Simulation summary

[r2SCAN+rVV10] RbAuS2 (P4/mbm, No. 127) (remark: doubtful: it includes the strain energy of another functional's geometry): E_form = -0.7 eV atom⁻¹
[PBEsol] CaAuZn2Si (I4mm): E_form = -0.5 eV atom⁻¹